Computed values

With r2SCAN, we obtain for niobium iridium silicide (NbIrSi) (space group P2$_{1}$/m, no. 11) an imaginary part of the interband dielectric function at 3 eV of 18 and an imaginary part of the interband dielectric function at 5 eV of 11.
Calculations on the Ca-Bi compound CaBi$_{2}$ (space group Cmcm, no. 63) with r2SCAN+rVV10 yield an imaginary part of the interband dielectric function at 3 eV of 11 and an imaginary part of the interband dielectric function at 5 eV of 5.2.
Calculations on the Y-Ni-Pd-Sn compound YNiPdSn (space group F-43m, no. 216) with r2SCAN yield an imaginary part of the interband dielectric function at 0.5 eV of 52, an imaginary part of the interband dielectric function at 0.75 eV of 36, an imaginary part of the interband dielectric function at 1 eV of 28, an imaginary part of the interband dielectric function at 1.25 eV of 25, an imaginary part of the interband dielectric function at 1.5 eV of 21 and an imaginary part of the interband dielectric function at 2 eV of 17.
With r2SCAN, we obtain for the Y-Al compound YAl$_{8}$ (space group I4/mmm, no. 139) an imaginary part of the interband dielectric function at 3 eV of 14 and an imaginary part of the interband dielectric function at 5 eV of 3.1.
With r2SCAN, we obtain for the Hf-Pd-Cu-Al compound Hf$_{3}$PdCu$_{2}$Al$_{3}$ (space group P-62m, no. 189) an imaginary part of the interband dielectric function at 0.5 eV of 37, an imaginary part of the interband dielectric function at 0.75 eV of 40, an imaginary part of the interband dielectric function at 1 eV of 33, an imaginary part of the interband dielectric function at 1.25 eV of 34, an imaginary part of the interband dielectric function at 1.5 eV of 26 and an imaginary part of the interband dielectric function at 2 eV of 20.
With r2SCAN, we obtain for the Cu-In-Sn compound Cu$_{4}$In$_{3}$Sn (space group Pmm2, no. 25) an imaginary part of the interband dielectric function at 3 eV of 9.6 and an imaginary part of the interband dielectric function at 5 eV of 4.5.
Calculations on Zr3RhPd2 (space group Cmmm) with r2SCAN yield an imaginary part of the interband dielectric function at 0.5 eV of 97, an imaginary part of the interband dielectric function at 0.75 eV of 56, an imaginary part of the interband dielectric function at 1 eV of 36, an imaginary part of the interband dielectric function at 1.25 eV of 25, an imaginary part of the interband dielectric function at 1.5 eV of 19 and an imaginary part of the interband dielectric function at 2 eV of 11.
With r2SCAN, we obtain for palladium copper germanide (Pd$_{6}$Cu$_{2}$Ge) (space group C2/m, no. 12) an imaginary part of the interband dielectric function at 0.5 eV of 90, an imaginary part of the interband dielectric function at 0.75 eV of 73, an imaginary part of the interband dielectric function at 1 eV of 51, an imaginary part of the interband dielectric function at 1.25 eV of 42, an imaginary part of the interband dielectric function at 1.5 eV of 32 and an imaginary part of the interband dielectric function at 2 eV of 19.
Calculations on silver indium tin selenide (AgIn$_{4}$SnSe$_{8}$) (space group R3m, no. 160) with r2SCAN+rVV10 yield an imaginary part of the interband dielectric function at 0.5 eV of 2.3, an imaginary part of the interband dielectric function at 0.75 eV of 1.8, an imaginary part of the interband dielectric function at 1 eV of 0.65, an imaginary part of the interband dielectric function at 1.25 eV of 2.1, an imaginary part of the interband dielectric function at 1.5 eV of 0.80 and an imaginary part of the interband dielectric function at 2 eV of 1.8.
With r2SCAN, we obtain for the Sc-Au-Zn-In compound ScAuZnIn (space group F-43m, no. 216) an imaginary part of the interband dielectric function at 3 eV of 12 and an imaginary part of the interband dielectric function at 5 eV of 7.8.
Calculations on Mg2TiRh4In (space group P4/mmm) with r2SCAN yield an imaginary part of the interband dielectric function at 0.5 eV of 36, an imaginary part of the interband dielectric function at 0.75 eV of 37, an imaginary part of the interband dielectric function at 1 eV of 35, an imaginary part of the interband dielectric function at 1.25 eV of 26, an imaginary part of the interband dielectric function at 1.5 eV of 24 and an imaginary part of the interband dielectric function at 2 eV of 22.
With r2SCAN, we obtain for the Nb-Ni-In compound Nb$_{2}$Ni$_{2}$In (space group P4$_{2}$/mnm, no. 136) an imaginary part of the interband dielectric function at 3 eV of 19 and an imaginary part of the interband dielectric function at 5 eV of 11.
Calculations on Sc3SnN (space group Pm-3m) with r2SCAN yield an imaginary part of the interband dielectric function at 3 eV of 10 and an imaginary part of the interband dielectric function at 5 eV of 8.5.
With r2SCAN+rVV10, we obtain for Bi2SbAs (space group R-3m) an imaginary part of the interband dielectric function at 3 eV of 1.5 and an imaginary part of the interband dielectric function at 5 eV of 0.66.
Calculations on Am1 O1 P1 Zn1 (space group R-3m, no. 166) with r2SCAN yield an imaginary part of the interband dielectric function at 0.5 eV of 26, an imaginary part of the interband dielectric function at 0.75 eV of 15, an imaginary part of the interband dielectric function at 1 eV of 9.8, an imaginary part of the interband dielectric function at 1.25 eV of 4.4, an imaginary part of the interband dielectric function at 1.5 eV of 2.0 and an imaginary part of the interband dielectric function at 2 eV of 2.4.
With r2SCAN, we obtain for distrontium rhodate (Sr$_{2}$RhO$_{4}$) (space group I4/mmm, no. 139) an imaginary part of the interband dielectric function at 0.5 eV of 0.59, an imaginary part of the interband dielectric function at 0.75 eV of 0.18, an imaginary part of the interband dielectric function at 1 eV of 0.03, an imaginary part of the interband dielectric function at 1.25 eV of 0.18, an imaginary part of the interband dielectric function at 1.5 eV of 1.0 and an imaginary part of the interband dielectric function at 2 eV of 2.4.
With r2SCAN, we obtain for silver nickel selenide (AgNiSe$_{2}$) (space group P6$_{3}$/mmc, no. 194) an imaginary part of the interband dielectric function at 0.5 eV of 23, an imaginary part of the interband dielectric function at 0.75 eV of 9.8, an imaginary part of the interband dielectric function at 1 eV of 15, an imaginary part of the interband dielectric function at 1.25 eV of 17, an imaginary part of the interband dielectric function at 1.5 eV of 10 and an imaginary part of the interband dielectric function at 2 eV of 11.
Calculations on the Sc-Cu-Sn compound ScCu$_{5}$Sn$_{2}$ (space group P4/mmm, no. 123) with r2SCAN yield an imaginary part of the interband dielectric function at 0.5 eV of 55, an imaginary part of the interband dielectric function at 0.75 eV of 34, an imaginary part of the interband dielectric function at 1 eV of 28, an imaginary part of the interband dielectric function at 1.25 eV of 35, an imaginary part of the interband dielectric function at 1.5 eV of 42 and an imaginary part of the interband dielectric function at 2 eV of 21.
With r2SCAN, we obtain for PdAg (space group C2/m) an imaginary part of the interband dielectric function at 3 eV of 10 and an imaginary part of the interband dielectric function at 5 eV of 4.7.
With r2SCAN, we obtain for the Ca-Au-Zn compound CaAu$_{4}$Zn (space group Cmcm, no. 63) an imaginary part of the interband dielectric function at 3 eV of 5.3 and an imaginary part of the interband dielectric function at 5 eV of 4.8.
With r2SCAN+rVV10, we obtain for SnGe4Te5 (space group Immm) an imaginary part of the interband dielectric function at 3 eV of 11 and an imaginary part of the interband dielectric function at 5 eV of 1.6.
With r2SCAN, we obtain for iron cobalt silicide (FeCoSi) (space group P-62m, no. 189) an imaginary part of the interband dielectric function at 3 eV of 15 and an imaginary part of the interband dielectric function at 5 eV of 8.6.
With r2SCAN, we obtain for tetragonal PdO (space group P42/mmc) an imaginary part of the interband dielectric function at 3 eV of 10 and an imaginary part of the interband dielectric function at 5 eV of 3.2.
With r2SCAN, we obtain for Al4 C1 N3 Ti8 (space group P-3m1, no. 164) an imaginary part of the interband dielectric function at 3 eV of 14 and an imaginary part of the interband dielectric function at 5 eV of 15.
Calculations on magnesium aluminum antimonide (Mg$_{14}$AlSb) (space group P-6m2, no. 187) with r2SCAN yield an imaginary part of the interband dielectric function at 3 eV of 4.9 and an imaginary part of the interband dielectric function at 5 eV of 0.98.
Calculations on the In-Ga-Sn compound In$_{2}$Ga$_{6}$Sn (space group P-3m1, no. 164) with r2SCAN yield an imaginary part of the interband dielectric function at 3 eV of 8.7 and an imaginary part of the interband dielectric function at 5 eV of 1.8.
With r2SCAN, we obtain for Sr2Ir2Zn3Ga (space group Cm) an imaginary part of the interband dielectric function at 3 eV of 9.0 and an imaginary part of the interband dielectric function at 5 eV of 4.3.
With r2SCAN, we obtain for the Mo-Rh compound MoRh$_{5}$ (space group Cmmm, no. 65) an imaginary part of the interband dielectric function at 0.5 eV of 177, an imaginary part of the interband dielectric function at 0.75 eV of 122, an imaginary part of the interband dielectric function at 1 eV of 92, an imaginary part of the interband dielectric function at 1.25 eV of 84, an imaginary part of the interband dielectric function at 1.5 eV of 71 and an imaginary part of the interband dielectric function at 2 eV of 47.
With r2SCAN, we obtain for the Ti-Ni-Pd compound Ti$_{3}$Ni$_{2}$Pd (space group P4/mmm, no. 123) an imaginary part of the interband dielectric function at 0.5 eV of 134, an imaginary part of the interband dielectric function at 0.75 eV of 67, an imaginary part of the interband dielectric function at 1 eV of 38, an imaginary part of the interband dielectric function at 1.25 eV of 25, an imaginary part of the interband dielectric function at 1.5 eV of 15 and an imaginary part of the interband dielectric function at 2 eV of 12.
Calculations on hafnium gallium germanide (Hf$_{2}$GaGe$_{3}$) (space group Amm2, no. 38) with r2SCAN yield an imaginary part of the interband dielectric function at 3 eV of 23 and an imaginary part of the interband dielectric function at 5 eV of 13.
Calculations on yttrium palladium oxide (YPd$_{2}$O$_{4}$) (space group I4$_{1}$/a, no. 88) with r2SCAN yield an imaginary part of the interband dielectric function at 3 eV of 5.6 and an imaginary part of the interband dielectric function at 5 eV of 3.8.
With r2SCAN, we obtain for LaAgSn2 (space group Cmcm) an imaginary part of the interband dielectric function at 0.5 eV of 73, an imaginary part of the interband dielectric function at 0.75 eV of 53, an imaginary part of the interband dielectric function at 1 eV of 32, an imaginary part of the interband dielectric function at 1.25 eV of 26, an imaginary part of the interband dielectric function at 1.5 eV of 23 and an imaginary part of the interband dielectric function at 2 eV of 19.